GaNi6La12 (Im-3) by r2SCAN meta-GGA -> reflectance (450 nm) 53 %, reflectance (550 nm) 57 %, reflectance (633 nm) 60 %, reflectance (650 nm) 62 %
PuRbCs2F6 (Fm-3m) by r2SCAN meta-GGA -> site moments (Pu) 4.35 μB